HSE06 predicts that V_O near the orthorhombic Hf0.5Zr0.5O2(100)/amorphous Al2O3 interface (d = 4.6 Å from interface 2 into the orthorhombic Hf0.5Zr0.5O2 layer, nearest neighbours 1 Hf, 2 Zr) (remark: one site in one model; this method missed its lab check) has a transition level above valence band of orthorhombic Hf0.5Zr0.5O2 (+2/+1) of 3.60 eV, a transition level below conduction band of orthorhombic Hf0.5Zr0.5O2 (+2/+1) of 1.97 eV, a transition level above valence band of amorphous Al2O3 (+2/+1) of 3.03 eV, a transition level below conduction band of amorphous Al2O3 (+2/+1) of 2.41 eV, a transition level above valence band of orthorhombic Hf0.5Zr0.5O2 (+1/0) of 4.09 eV and a transition level below conduction band of orthorhombic Hf0.5Zr0.5O2 (+1/0) of 1.47 eV.